Calculated properties

compound & symmetry & case & theory & result \\
\hline
hexagonal Re & P6$_{3}$/mmc & vacancy-mediated migration of Mn, substitutional on the Re site, paired with V_Re & r2SCAN meta-GGA & Bader charge on Mn at the saddle point 0.46 e; magnetic moment of Mn at the transition state 2.69 μB; relaxation volume at the saddle point -5.4 Å³; minimum Mn-Re distance at the transition state 2.52 angstrom \\
tetragonal CNTi$_{2}$ & I4$_{1}$/amd & Mn at an interstitial site, ordered alloy & r2SCAN meta-GGA & Mn Bader charge 0.69 e; magnetic moment on the Mn atom 1.68 μB; relaxation volume ΔV$_{rel}$ 18.5 Å³; nearest Mn–N separation 1.89 angstrom; nearest Mn–C separation 1.90 angstrom; nearest Mn–Ti separation 2.19 angstrom \\
orthorhombic RhSi & Pnma & vacancy-mediated migration of Mn, Rh sublattice, paired with V_Rh, lattice parameters b < a < c & r2SCAN meta-GGA & Q$_{Bader}$(Mn), lowest-energy state 0.61 e; Mn magnetic moment in the lowest-energy configuration 3.19 μB; ΔV$_{rel}$ (ground state) -4.3 Å³; d$_{min}$(Mn-Si) in the lowest-energy configuration 2.43 angstrom; d$_{min}$(Mn-Rh) in the lowest-energy configuration 2.74 angstrom \\
NiSi2 & Fm-3m & Mn migration by the interstitial mechanism & r2SCAN meta-GGA & Q$_{Bader}$(Mn), lowest-energy state 0.24 e; Mn magnetic moment in the lowest-energy configuration 1.63 μB; ΔV$_{rel}$ (ground state) 5.2 Å³; d$_{min}$(Mn-Si) in the lowest-energy configuration 2.41 angstrom; d$_{min}$(Mn-Ni) in the lowest-energy configuration 2.74 angstrom \\